Q: What does r2SCAN+rVV10 with HSE06 band edges give for As2S3 (010) [P21/c] covered by SnSe2 (0001) [P-3m1]?
A: The valence band offset Ev(SnSe2) − Ev(As2S3) is -0.0795 eV and the conduction band offset Ec(SnSe2) − Ec(As2S3) is -1.52 eV.

Q: What does r2SCAN+rVV10 with HSE06 band edges give for PbS (110) [Fm-3m] covered by CsPbBr3 (110) [Pm-3m], fit 2?
A: The valence band offset Ev(CsPbBr3) − Ev(PbS) is -0.186 eV and the conduction band offset Ec(CsPbBr3) − Ec(PbS) is 0.393 eV.

Task: estimate the r2SCAN+rVV10 with HSE06 band edges result for Sr4As2O (101) [I4/mmm] covered by SiO2 (101) [P41212], fit 2.
Answer: valence band offset Ev(SiO2) − Ev(Sr4As2O) -5.14 eV and conduction band offset Ec(SiO2) − Ec(Sr4As2O) 0.665 eV

Task: estimate the r2SCAN+rVV10 with HSE06 band edges result for TlBiS2 (0001) [R-3m] covered by AgInS2 (101) [I-42d].
Answer: valence band offset Ev(AgInS2) − Ev(TlBiS2) -1.63 eV and conduction band offset Ec(AgInS2) − Ec(TlBiS2) -0.577 eV

Q: What does r2SCAN+rVV10 with HSE06 band edges give for MgF2 (100) [P42/mnm] covered by NiO (100) [Fm-3m]?
A: The valence band offset Ev(NiO) − Ev(MgF2) is 5.49 eV and the conduction band offset Ec(NiO) − Ec(MgF2) is 0.483 eV.

Q: What does r2SCAN+rVV10 with HSE06 band edges give for Y2O3 (110) [Ia-3] covered by In2O3 (110) [Ia-3]?
A: The valence band offset Ev(In2O3) − Ev(Y2O3) is 0.162 eV and the conduction band offset Ec(In2O3) − Ec(Y2O3) is -2.91 eV.

Q: What does r2SCAN+rVV10 with HSE06 band edges give for P63/mmc BaAgSb(0001) on F-43m InP(111)B?
A: The valence band offset Ev(BaAgSb) − Ev(InP) is 1.09 eV and the conduction band offset Ec(BaAgSb) − Ec(InP) is 0.0648 eV.

Task: estimate the r2SCAN+rVV10 with HSE06 band edges result for Ba4Ta2O9 (10-10) [P63/m] covered by CdS (110) [F-43m].
Answer: valence band offset Ev(CdS) − Ev(Ba4Ta2O9) -0.117 eV and conduction band offset Ec(CdS) − Ec(Ba4Ta2O9) -3.61 eV

Task: estimate the r2SCAN+rVV10 with HSE06 band edges result for Fm-3m LiF(100) on Fd-3m Ge(110), fit 2.
Answer: valence band offset Ev(LiF) − Ev(Ge) -4.86 eV and conduction band offset Ec(LiF) − Ec(Ge) 6.32 eV

Q: What does r2SCAN+rVV10 with HSE06 band edges give for Ga2O3 (10-11) [R-3c] covered by BeSiN2 (010) [Pna21]?
A: The valence band offset Ev(BeSiN2) − Ev(Ga2O3) is 1.54 eV and the conduction band offset Ec(BeSiN2) − Ec(Ga2O3) is 3.40 eV.

Task: estimate the r2SCAN+rVV10 with HSE06 band edges result for Ba2OTe (001) [P4/nmm] covered by LiCl (100) [Fm-3m], fit 2.
Answer: valence band offset Ev(LiCl) − Ev(Ba2OTe) -3.38 eV and conduction band offset Ec(LiCl) − Ec(Ba2OTe) 2.09 eV

Q: What does r2SCAN+rVV10 with HSE06 band edges give for ZnO (10-10) [P63mc] covered by KAlF4 (001) [P4/mbm]?
A: The valence band offset Ev(KAlF4) − Ev(ZnO) is -2.31 eV and the conduction band offset Ec(KAlF4) − Ec(ZnO) is 4.87 eV.

Q: What does r2SCAN+rVV10 with HSE06 band edges give for GaAs (110) [F-43m] covered by BeTe (110) [F-43m]?
A: The valence band offset Ev(BeTe) − Ev(GaAs) is -0.354 eV and the conduction band offset Ec(BeTe) − Ec(GaAs) is 0.723 eV.

Q: What does r2SCAN+rVV10 with HSE06 band edges give for PbTiO3 (100) [Pm-3m] covered by MgO (100) [Fm-3m]?
A: The valence band offset Ev(MgO) − Ev(PbTiO3) is -1.04 eV and the conduction band offset Ec(MgO) − Ec(PbTiO3) is 2.94 eV.

Q: What does r2SCAN+rVV10 with HSE06 band edges give for LaSeF (10-12) [P63/mmc] covered by MgCl2 (0001) [P-3m1], fit 2?
A: The valence band offset Ev(MgCl2) − Ev(LaSeF) is -4.11 eV and the conduction band offset Ec(MgCl2) − Ec(LaSeF) is 0.447 eV.

Task: estimate the r2SCAN+rVV10 with HSE06 band edges result for MoTe2 (0001) [P63/mmc] covered by BaF2 (110) [Fm-3m].
Answer: valence band offset Ev(BaF2) − Ev(MoTe2) -3.38 eV and conduction band offset Ec(BaF2) − Ec(MoTe2) 4.24 eV